compound, symmetry, system, functional, remark, computed band gap reduction [eV], ΔEv relative to the perfect crystal [eV], CBM shift relative to the perfect crystal [eV]
BN, F-43m, "(111) ISF, 2% biaxial tensile strain in the plane, periodic repeat of 48 Å", TASK on r²SCAN geometries, not checked against measurements; a shift away from the gap comes only from the repetition, -0.037, -0.005, 0.032
ZnSe, F-43m, "(111) ISF, 2% biaxial tensile strain in the plane, periodic repeat of 45 Å", TASK on r²SCAN geometries, not checked against measurements; a shift away from the gap comes only from the repetition, -0.020, -0.007, 0.013
AlSb, F-43m, "(111) ISF, 2% biaxial compressive strain in the plane, periodic repeat of 50 Å", DFT-r2SCAN, not checked against measurements; a shift away from the gap comes only from the repetition, 0.001, 0.023, 0.022
AlN, P63mc, "I3 (T2) fault on the (0001) plane, image separation of 50 Å", DFT-r2SCAN, not checked against measurements, 0.182, 0.049, -0.133
CdS, F-43m, "extrinsic-type stacking fault on the (111) plane, image separation of 54 Å", HSE06 on r²SCAN geometries, a shift away from the gap comes only from the repetition, -0.001, 0.007, 0.008
SiC, F-43m, "(111) ISF, 2% biaxial compressive strain in the plane, periodic repeat of 51 Å", DFT-r2SCAN, not checked against measurements; a shift away from the gap comes only from the repetition; not converged with the faults' spacing, 0.017, 0.052, 0.034
GaAs, P63mc, "IDB* inversion domain boundary on (10-10), image separation of 31 Å", TASK on r²SCAN geometries, not checked against measurements; a shift away from the gap comes only from the repetition, -0.004, -0.010, -0.005